Task: estimate the r²SCAN and r²SCAN+rVV10 result for C2H10As2N2O4 (C2/c).
Answer: εs 5.8